With PET-OMat-S (machine-learned potential), we obtain for Pt₂NiRu (Fm3̄m) a ΔE_f of 0.2 eV per atom.
With r2SCAN, we obtain for Sc3InBN5 (Imm2) a V/N of 11 Å^3/atom.
Calculations on Ba2TiSnO6 (Fm-3m) with HSE06 yield a V/N of 13 Å^3/atom.
Calculations on NbHfSi₄C₆ (Cm) with HSE06 yield a V/N of 12 Å^3/atom.
With HSE06, we obtain for Al₂Ir (P6̄2m) (remark: without LO-TO splitting) a highest Γ-point phonon frequency of 445 cm⁻¹.
Calculations on Nb₅TiSb₂ (P4̄m2) with HSE06 yield a lowest optical phonon frequency at Γ (imaginary shown as negative) of 101.9 cm⁻¹.
With rVV10, we obtain for Ti3S2Te4 (P3m1) (at 4 GPa) a lowest optical phonon frequency at Γ (imaginary shown as negative) of 30.45 cm⁻¹.
Calculations on ZnMgGeO₄ (Cmc2₁) with rigid-ion Morse (force field) yield a V/N of 10 Å^3/atom.
Calculations on Ba2Cu3Ga (Pmm2) with r2SCAN yield a lowest optical phonon frequency at Γ (imaginary shown as negative) of 61.93 cm⁻¹.
Calculations on ordered PtSe₁.₅Te₀.₅ (P3m1) (-2% uniaxial strain along [1-100]) with rVV10 yield a V/N of 23 Å^3/atom.
Calculations on PdIrGe (P63mc) with vdW-DF3-opt1 yield a density of electronic states g(E) within roughly 0.2 eV on either side of the Fermi level of 0.414 states/eV per atom.
Calculations on WNb₂HfN₄ (Pmm2) with HSEsol yield a computed bandgap energy of 0.0 eV.
With r2SCAN, we obtain for Pb₂PtRhTi₂ (P6̄m2) a lowest optical phonon frequency at Γ (imaginary shown as negative) of 59.32 cm⁻¹.
Calculations on SnAgNaMgS₄ (I4̄) (+2.4% uniaxial strain along [001]) with r2SCAN yield a strain energy per atom of 0.831 meV/atom and a uniaxial stress (tension positive) of 0.471 GPa.
Calculations on Cu₄BaP₂ (R3̄m) with MACE-MPA-0 (machine-learned potential) yield an elastic stiffness c44 of 37.59 GPa, a ν_VRH of 0.337, an aggregate compressional wave velocity V_P of 4.424 km s⁻¹, a polycrystalline shear wave velocity of 2.194 km s⁻¹ and an elastic Debye temperature θ_D of 285.2 K.
With HSE06, we obtain for Al₈CdCaO₁₄ (C2) a polycrystalline shear wave velocity of 3.884 km s⁻¹ and an elastic Debye temperature θ_D of 561.7 K.
Calculations on Ga3AlBAs5 (Imm2) with PET-OMAD-S (machine-learned potential) yield a ΔE_f of -0.2 eV per atom.
Calculations on PbB₂ZrSO₅ (P1) with HSEsol yield a computed bandgap energy of 4.2 eV.
Calculations on CdSrAsI (R3̄m) (-1% biaxial strain in the (0001) plane) with PET-OMat-S+D3(BJ) (machine-learned potential) (remark: without LO-TO splitting) yield a highest Γ-point phonon frequency of 180 cm⁻¹.
With optB86b-vdW, we obtain for ordered InSi₀.₅Ge₀.₅S₃ (Cm) an electron effective mass m* of 0.41 m₀.
Calculations on B₃N₂P (I4̄m2) (+4.5% uniaxial strain along [100]) with PBEsol (remark: doubtful) yield a c-axis κ_lat at 300 K of 83.92 W/m·K.
With PBEsol, we obtain for ZnCd₂SeTe₂ (C222) a G_Hill of 21.27 GPa, an isotropic Young's modulus in the Voigt–Reuss–Hill (VRH) scheme of 56.35 GPa, a ν_VRH of 0.325, an aggregate compressional wave velocity V_P of 3.559 km s⁻¹, a polycrystalline shear wave velocity of 1.813 km s⁻¹ and an elastic Debye temperature θ_D of 202.3 K.
With r2SCAN, we obtain for InTlFr₂Cl₆ (Fm3̄m) an electron effective mass m* of 0.40 m₀.
Calculations on HgCs₂Se₂ (I4/mmm) with SOGGA11 (remark: doubtful: it includes the strain energy of another functional's geometry) yield a ΔE_f of -0.7 eV per atom.
With rVV10, we obtain for PtTaHfSe₆ (P3m1) a density of electronic states g(E) within roughly 0.2 eV on either side of the Fermi level of 0.310 states/eV per atom.
Calculations on α-stannous sulfide (Pnma) (-2.25% uniaxial strain along [010], other dimensions held) with PBEsol yield a lowest optical phonon frequency at Γ (imaginary shown as negative) of 37.41 cm⁻¹.
Calculations on GaInBP₃ (Imm2) with LDA yield a computed smallest valence-to-conduction band gap at the same k-point of 0.274 eV.
With LDA, we obtain for HgCu₂O₃ (R3̄m) a density of electronic states g(E) within roughly 0.2 eV on either side of the Fermi level of 0.670 states/eV per atom.
With r2SCAN, we obtain for In3Ga2PAs4 (Imm2) a reciprocal of the direction-averaged inverse hole effective mass of 0.080 m₀.
Calculations on AlCuAuZr (F4̄3m) with EAM (force field) yield an aggregate compressional wave velocity V_P of 3.703 km s⁻¹, a polycrystalline shear wave velocity of 1.158 km s⁻¹ and an elastic Debye temperature θ_D of 150.6 K.
Calculations on Al₃PdZr₃Si₂ (P6̄2m) with LDA yield a V/N of 16 Å^3/atom.
With MS1, we obtain for ordered Pd₃Te₁.₅Se₀.₅ (R3) a density of electronic states g(E) within roughly 0.2 eV on either side of the Fermi level of 0.303 states/eV per atom.